Computed values

At the r2SCAN ΔSCF on r2SCAN+rVV10 geometries level, a C atom (in C2H4O2; bonded to 2 O and C, and to C of the surface) of reacted acetic acid (turned into C3H7O2 (with CH3 from the slab, on Si)) on amorphous SiO2 with 4.1 Si-CH3 groups/nm² (θ = 0.69 nm⁻²) (remark: not checked against measurements; one small patch, and a learned potential made the glass; other products may be lower) shows a C 1s binding energy shift relative to C bonded to 2 O and C in gas-phase AcOH of -2.44 eV, a C 1s chemical shift in the initial-state approximation, referenced to carbon bonded to 2 O and one C in the free AcOH molecule of -0.82 eV and a C 1s final-state shift vs. C with 2 O and one C as nearest neighbors in AcOH vapor of -1.62 eV.
According to PBEsol ΔSCF on r2SCAN geometries, C on O's site next to C on O's site in monoclinic HfO2 (space group P21/c) (charge -2, on the O site with 4 Hf at 2.14 to 2.25 Å and the O site with 3 Hf at 2.04 to 2.14 Å, atom: C with 1 C at 1.55 Å and 4 Hf at 2.10 to 2.72 Å, part of the defect) (remark: such values missed their lab check) has a C 1s XPS chemical shift vs. interstitial C (q = +4) of -10.12 eV.
According to r2SCAN ΔSCF on r2SCAN+rVV10 geometries, a C atom (in C14H17Ru; bonded to 3 H and C) of the adsorbed product of the step Ru(EtCp)2 → C14H17Ru* + H* (Ru(EtCp)2 dissociates at a C-H bond of an ethyl's CH3) on O(2×2)/Ru(0001) surface with hcp-site O at 1/4 ML coverage (θ = 0.99 nm⁻²) (remark: not checked against measurements; the product may have lower forms) has a core-level C 1s binding-energy shift (relative to C bonded to 3 H and C in gaseous Ru(EtCp)2, after adding the adsorbate-free surface's work function) of -0.69 eV, an initial-state part of the C 1s shift (relative to C bonded to 3 H and C in gaseous Ru(EtCp)2, after adding the adsorbate-free surface's work function) of 0.97 eV and a final-state (screening) part of the C 1s shift (relative to C bonded to 3 H and C in gaseous Ru(EtCp)2, after adding the adsorbate-free surface's work function) of -1.66 eV.
At the PBEsol ΔSCF on r2SCAN+rVV10 geometries level, a C atom (bonded to 3 H and C) of intact adsorbed EtOH on bare alpha-Al2O3 (0001) (θ = 0.73 nm⁻²) (remark: not checked against measurements) shows a core-level C 1s binding-energy shift (relative to C bonded to 3 H and C in gaseous EtOH) of -0.27 eV.
According to PBEsol ΔSCF on r2SCAN+rVV10 geometries, a C atom (in CH3; bonded to 3 H, and to Si of the surface) of reacted GaMe3 (split into C2H6ClGa (with Cl from the slab, with no bond to the surface) and CH3 (on Si)) on Cl-terminated Si(100)-(2×1) (one Cl per dimer atom) (θ = 0.85 nm⁻²) (remark: not checked against measurements; other products may be lower) has a chemical shift ΔE_b of the C 1s core level relative to C with 3 H and one Ga as bonded neighbours in an isolated Ga(CH3)3 molecule of -0.39 eV.